{"compound": "isolated neutral F–Cl atom pair", "system": "CM-frame energies, classical scattering off the repulsive wall of the lowest electronic state found", "method": "scalar-relativistic CCSD(T)", "remark": "not checked against measurements", "diffusion cross section at 100 eV [Å²]": 2.07, "diffusion cross section at 300 eV [Å²]": 1.24, "diffusion cross section at 1000 eV [Å²]": 0.552, "diffusion cross section at 3000 eV [Å²]": 0.219}
{"compound": "gas-phase dissociative electron attachment e⁻ + PH2Ph → PH2 + Ph⁻", "method": "CCSD(T)//ωB97X-D3(BJ)", "remark": "not checked against measurements", "thermochemical threshold at 0 K [eV]": 2.39}
{"compound": "CH2NH* ⟶ CHNH* + H* at the Si-terminated (011) facet of RhSi (MnP structure type, lattice constants b < a < c)", "method": "harmonic transition-state theory on optB88-vdW//rev-vdW-DF2", "remark": "the same calculation in rev-vdW-DF2 missed its lab check on barriers", "log10(k_f/s⁻¹) at 200 °C": 6.4, "log10(k_f/s⁻¹) at 300 °C": 7.6, "log10(k_f/s⁻¹) at 400 °C": 8.4, "base-10 logarithm of the per-site reverse rate constant in s⁻¹ at 300 °C and unit coverages": 7.1, "log₁₀ of the surface reaction probability per collision from the gas phase at 300 °C": 0.0}
{"compound": "NiAl", "space_group": "Pm-3m", "system": "interstitial C", "method": "r2SCAN", "remark": "not checked against measurements", "ΔE_f relative to the most stable C site (Ni-rich limit set by E_f = 0 for a native defect) [eV]": 0.28, "ΔE_f relative to the most stable C site (Al-rich limit set by E_f = 0 for a native defect) [eV]": 0.37, "E_f − E_f,min for C sites at mid-range chemical potentials [eV]": 0.00}